tetragonal RbCu4S3 [P4/mmm], ion: Cu, by: vacancy, directions: 1
functional: a learned potential (on structures that it relaxed and DFT didn't)
Em for Cu vacancy migration (ML potential): 0.28 eV